Calculated properties

crystal, case, method, remark, "barrier to permeation (highest point of the easiest path through the glass, relative to the free gas) [eV]", "barrier to diffusion (highest point of the easiest path through the glass, relative to the lowest site) [eV]"
non-crystalline SiOCN with 11 atom % H (represented by Si₄₀O₄₀N₁₈C₁₀H₁₄), "one HCl molecule, at one cell's bottleneck, in a ring of 9 Si, 2 C, 4 N and 3 O atoms, centred 1.8 Å from the nearest atom of the undisturbed glass, closest contact H to H 1.91 Å", r²SCAN on r²SCAN+rVV10 geometries, "not checked against measurements; the glass is a bond-switching model; for the intact gas, which may also react with the glass", 1.37, 1.67
non-crystalline SiBCN with 8 atom % H (represented by Si₂₈B₂₄N₅₄C₈H₁₀), "one Ne atom, at the bottleneck in one glass model, encircled by 6 Si, 3 B, 2 C and 7 N atoms, centred 1.53 Å from the closest atom of the undistorted host, tightest contact 1.89 Å from guest Ne to host H", PBE0-D3(BJ) on r²SCAN+rVV10 geometries, not checked against measurements; the glass is a bond-switching model, 0.48, 0.55